{"compound": "tetragonal CHN", "space_group": "I4mm", "system": "at 4 GPa", "method": "PBE0", "calculated bandgap [eV]": 8.5}
{"compound": "monoclinic Ag3P11", "space_group": "Cm", "system": "at 1.5 GPa", "method": "HSE06", "calculated lowest direct band-gap energy E_dir [eV]": 1.892}
{"compound": "monoclinic Tl2Cu2HfSe4", "space_group": "C2/m", "method": "SevenNet-0 (machine-learned potential)", "remark": "without LO-TO splitting", "highest-frequency Γ mode without LO–TO splitting [cm^-1]": 174}
{"compound": "Mg2PbCl6", "space_group": "P-31m", "system": "-1.5% biaxial strain in the (0001) plane", "method": "LDA", "remark": "doubtful", "hole eff. mass (directional harmonic avg.) [m_0]": 0.960}
{"compound": "Li2InGaSe4", "space_group": "I-42m", "method": "LDA", "frequency of the lowest Γ-point optical mode (negative values denote imaginary frequencies) [cm^-1]": 49.97}
{"compound": "tetragonal Na2TlAsO4", "space_group": "I-42m", "method": "PBEsol", "remark": "without LO-TO splitting", "highest-frequency Γ mode without LO–TO splitting [cm^-1]": 766}
{"compound": "tetragonal SnC9Si2", "space_group": "P-4m2", "method": "PET-MAD-S 1.6 (machine-learned potential)", "average volume per atom [A^3/atom]": 9}
{"compound": "Mn3Se4", "space_group": "Fd-3m", "method": "HSE06", "average volume per atom [A^3/atom]": 23}